Computed values

r²SCAN+D3(BJ) run on rhombohedral Bi4 Se3 Te3 in R3m, no. 160 finished: calculated band gap E_g = 0.46 eV